crystal & symmetry & case & theory & remark & result \\
\hline
Cl-covered monoclinic HfO$_2$(-111), 9.2 Cl atoms/nm² & - & ligand transfer Cl* + H(Me2amd) → Me2amd* + HCl (Me2amd = N,N'-dimethylacetamidinate), which hands Me2amd to a top Hf atom (originally bonded to 4 O and 3 Cl), periodic surface cell, 1.31 nm² in area & r²SCAN+rVV10 & a far lower form of the product probably exists; a surface atom is also pulled from its site; includes the strain of a crowded layer; the product has a lower form & new N–Hf bond length in the product 2.16 Å \\
monoclinic Ga$_2$O$_3$ & - & Li$_\text{Ga}$-Sn$_\text{Ga}$, lowest-energy configuration for each charge state & HSE & not checked against measurements & trace of the relaxation volume tensor for q = +1, E$_F$ at the VBM 8.9 Å3; relaxation volume in charge state +1 with the Fermi level at the conduction band minimum 16.3 Å3 \\
Si-rich hydrogenated amorphous silicon nitride (a-SiN:H, 13 at.% H, Si$_{52}$N$_{56}$H$_{16}$ supercell) & - & reaction Si-N + HCl → Si-Cl + H-N of one molecule with one Si-N bond, N bound to 3 Si is displaced from Si with 1 H and 3 N ligands, at a single representative 1.75 Å bond forming Si–N–Si angles of 108° and 133° & rev-vdW-DF2 on r²SCAN+rVV10 geometries & not checked against measurements; the glass is a bond-switching model & pre-reactive complex energy relative to the separated reactants (free molecule and empty glass) 1.12 eV \\
fivefold site of ScF$_3$(100) & - & ligand transfer F* + AlCl(CH3)2 → Cl* + AlF(CH3)2, which hands Cl to a top Sc atom (originally bonded to 5 F; already with 2 Cl in place of as many F), periodic surface cell, 1.62 nm² in area & r²SCAN+rVV10 & this method missed its lab check on barriers; a lower path may exist; other bonds change too; the barrier may be largely the molecule's release from another site & barrier height measured from the adsorbed state 1.61 eV; relative energy of the transition state, with the separated reactants as zero -0.78 eV; reverse barrier from the adsorbed products 0.94 eV; overall activation barrier including product desorption (maximum energy increase from any state to a subsequent one) 2.10 eV \\
H adsorbed on clean Ru(10-10), coverage 8.7 nm⁻² & - & periodic surface cell, 0.92 nm² in area & r²SCAN+rVV10 & from a provisional projection; its electronic state is in doubt; r2SCAN+rVV10's magnetism here may be an artefact & average H–Ru ICOHP of added H bonded to 2 Ru -2.12 eV; avg. H-Ru bond order from ICOBI, added H on 2 Ru 0.33 \\
the gas-phase protolysis GeH3OCH3 + CH3OH → GeH2(OCH3)2 + H2 & - & - & transition-state theory with Eckart tunneling on PBE0-D3(BJ)//ωB97X-D3(BJ) & the same calculation in ωB97M-V missed its lab check on rates & base-10 logarithm of the limiting high-pressure rate constant k$_∞$ in cm³ molecule⁻¹ s⁻¹ at 100 °C -32.9; base-10 logarithm of the limiting high-pressure rate constant k$_∞$ in cm³ molecule⁻¹ s⁻¹ at 200 °C -29.1; base-10 logarithm of the limiting high-pressure rate constant k$_∞$ in cm³ molecule⁻¹ s⁻¹ at 300 °C -26.5; base-10 logarithm of the limiting high-pressure rate constant k$_∞$ in cm³ molecule⁻¹ s⁻¹ at 400 °C -24.7 \\
amorphous indium gallium zinc oxide with an atomic ratio of In:Ga:Zn = 1:4:1 & - & Ga atom (neighbours O at 1.88, 1.90, 1.94 and 2.34 Å; nearest metal Zn at 2.84 Å; 1.65 Å from the defect) with the most spin in its sphere at an O vacancy (charge +1; the missing O was bonded to 2 Ga and 1 Zn; nearest metals Ga at 1.7 Å, Zn at 1.7 Å, Ga at 2.9 Å, Ga at 3.1 Å and Ga at 3.3 Å) & LAK on r²SCAN geometries & a learned potential made the glass; this form is never the stable one in HSE06 & local s spin magnetization inside the PAW sphere 0.124 electrons; p-projected spin density integrated over the atomic PAW sphere 0.089 electrons; on-site d spin population (PAW sphere) 0.003 electrons \\
N on Si's site near the interface of SiO2 on the polar faces of 4H-SiC & - & 0.6 Å into the 4H-SiC from interface 2, the C face, (000-1), of 4H-SiC against SiO2, at a site bonded to 4 C & HSE & one site in one model; one charge is only metastable; includes a wider rearrangement of the stack; its depth differs with its charge; this method missed its lab check; includes rebonding & E$_{opt}$(+2 → +1) above E$_V$ of 4H-SiC 1.15 eV; lattice relaxation energy following the vertical +2 → +1 transition 1.89 eV; ΔQ (+2/+1) 16.3 amu^½ Å \\
a-ZrSiO$_4$ & - & reaction Si-O + H2 → Si-H + H-O of one molecule with one Si-O bond, scission of a representative 1.64 Å bond, with 4 O around the attacked silicon and 2 Si subtending 120° at the leaving oxygen & rev-vdW-DF2 on r²SCAN+rVV10 geometries & not checked against measurements; a learned potential made the glass; the search is unsure in glasses with a metal & pre-reactive complex energy relative to the separated reactants (free molecule and empty glass) 0.11 eV \\
isolated Hf adatom on W(211) & - & - & transition-state theory on RPBE with PBEsol's prefactor & the same calculation in r2SCAN+rVV10 missed its lab check on barriers; the prefactor is assumed, and may be tenfold off & adatom-surface atom exchange rate per path at 25 °C 2.9e-24 s⁻¹; adatom-surface atom exchange rate per path at 100 °C 4.6e-17 s⁻¹; adatom-surface atom exchange rate per path at 250 °C 7.4e-09 s⁻¹; adatom-surface atom exchange rate per path at 400 °C 0.00026 s⁻¹ \\
clean (0001) surface of cobalt & - & surface Co atom (bonded to 9 Co, and to I of the adsorbate; level with the adsorbate-free surface's top heavy atom; one of 10 alike) beside reacted SiI4 (split into Si (on Co) and 4 × I (on Co)), 1.19 nm⁻² coverage & r²SCAN on r²SCAN+rVV10 geometries & other products may be lower & initial-state Bader charge of Co (no core hole) 0.05 e; Bader charge of Co with the core hole (hole charge included) -0.07 e; ground-state local spin moment of Co 1.81 μB; site-resolved Co spin moment after core-hole creation 0.50 μB \\
gaseous AlMe(SH) & - & name: methyl(sulfanyl)aluminium & binary-encounter-Bethe (BEB) theory on G0W0 levels//ωB97X-D3(BJ) & this method missed its lab check & maximum of the total ionization cross section σ$_{ion}$(E) for electron collisions 11.3 Å² \\
clean AlN(10-10) surface & - & F atom (in BF2; bonded to B) of reacted BF3 (split into BF2 (on Al and N) and F (on Al)), 1.08 nm⁻² coverage & r²SCAN on r²SCAN+rVV10 geometries & other products may be lower & initial-state Bader charge of F (no core hole) -0.81 e; Bader charge of F with the core hole (hole charge included) 0.00 e; adsorbate Bader electron gain in the core-hole state (overstates charge transfer) 0.25 \\
Si$_2$N$_2$O & Cmc2$_1$, orthorhombic & C$_\text{N}$-C$_\text{N}$, charge -1, spin 1/2, about C1 symmetry, nucleus: Si with 1 O at 1.64 Å, 2 N at 1.72 to 1.73 Å and 1 C at 1.79 Å, 1.79 Å from the atom with the most spin & r²SCAN on HSE06 geometries & the isotropic part lacks core polarization & A$_{iso}$(²⁹Si) 30.8 MHz; ²⁹Si anisotropic hyperfine parameter b (with A∥ = a + 2b) -1.40 MHz \\
bare TiN(100) & - & one impact of a neutral 50 eV Ar atom, incident along the normal, aimed at a point 0.1 Å from the highest atom, which is N, on a line that passes 0.10 Å from N at the top and 0.10 Å from Ti 2.2 Å below the top, slab at 0 K, depths below the host's highest atom, negative above it & r²SCAN molecular dynamics & one trajectory, not a mean & kinetic energy of the substrate at t = 232.3 fs 12.17 eV; kinetic energy of the substrate at t = 522.6 fs 8.65 eV \\
GaN & - & Cd$_\text{Ga}$-Be$_\text{i}$, charge state +1, C1 symmetry, close to Cs & r²SCAN & - & shortest Be–N bond length at the defect 1.602 Å; net spin magnetic moment 0 μB \\
HfZrO$_4$ & P2$_1$, monoclinic & Br$_\text{O}$ defect, ordered alloy, 2a site coordinated by 2 Zr, 1 Hf and 1 O at an average distance of 2.21 Å & r²SCAN & this charge state isn't settled & Bader charge on Br for defect charge state q = -2 -0.62 e \\
acetylacetone (enol) adsorbed on amorphous Si3N4 with 4.3 F and 4.3 NH per nm² & - & molecular adsorption, coverage 0.86 nm⁻² & ωB97M-V//r²SCAN+rVV10 & not checked against measurements; one small patch, and a learned potential made the glass; the surface is metastable, as it has a lower form & adsorption energy (negative if bound) -0.90 eV \\
Sr and Ge co-doped wurtzite GaN (4.17% and 4.17% of cation sites, respectively) & - & stress-free, Ga$_{44}$Sr$_2$Ge$_2$N$_{48}$ SQS supercell, one configuration, monodomain & r²SCAN+rVV10 & not checked against measurements & elastic constant C$_{11}$ 333 GPa; elastic constant C$_{12}$ 131 GPa; elastic constant C$_{13}$ 101 GPa; elastic constant C$_{33}$ 367 GPa; elastic constant C$_{44}$ 88 GPa \\
W-doped Zn$_2$SnO$_4$ (P$_{4122}$) with 3.12% of the Zn sites substituted (7.7×10²⁰ cm⁻³) & - & charge-neutral periodic doping, site bonded to 6 oxygen atoms, cell fixed to the undoped r2SCAN lattice, dopant site symmetry 2, no spin-orbit interaction & r²SCAN & not checked against measurements & doping-induced shift of the lowest sublevel of the split conduction band edge (majority spin) -0.063 eV; fraction of the majority-spin conduction-band-edge spectral weight in the lowest of its split levels 92 %; dopant-induced energy shift of the second-lowest level arising from conduction-band-edge splitting in the majority-spin channel 0.295 eV; majority-spin spectral weight of the second-lowest split conduction-band-edge level 7 % \\
the reaction MoOF4* → MoF4* + O* on Mo(110) precovered with 14.3 Al per nm² & - & 1.12 nm² cell & RPBE//rev-vdW-DF2 & the barrier may be far too high, as the path may not begin at the reactant's lowest pose; the barrier may be far too high, as the top wasn't joined to the reactant; no saddle, as the path falls straight to the products & E$_{max}$ of the proposed path vs. gas-phase reactant -1.28 eV \\
MoS$_2$ & - & molybdenum recoil atom, 2H stacking, CN = 6 (S), 150-atom cell, 0 K, cell parameters from r2SCAN+rVV10, launched in the [-1 0.5 0.5 0.29] direction, 24° off the nearest bond, miss distance 1.0 Å from the S atom 2.2 Å in front, one MD trajectory, 20.6 eV PKA & r²SCAN & not checked against measurements; run without spin, though a magnetic state lies lower & total formation energy of the relaxed residual defects 8.67 eV \\
H-transfer step from adsorbed CHCCCHO to the Ir(100) surface, CHCCCHO* → CHCCCO* + H* & - & - & rev-vdW-DF2 & this method missed its lab check & forward barrier E$_a$,fwd, referenced to the adsorbed reactant 0.64 eV \\
amorphous indium zinc oxide with an atomic In:Zn ratio of 1:5 & - & Zn atom (bonded to 5 O; 3.92 Å from the defect) at an O vacancy holding two H (charge 0; as two H on metals; the missing O was bonded to 4 Zn; nearest metals Zn at 1.9 Å, Zn at 1.9 Å, Zn at 2.3 Å, Zn at 2.4 Å and Zn at 3.1 Å) & r²SCAN & such values missed their lab check; a learned potential made the glass; the sign means little, as η is near 1 & ⁶⁷Zn quadrupole coupling C_Q (eQV_zz/h) 9.6 MHz; asymmetry η$_Q$ of the quadrupole coupling tensor 0.94 \\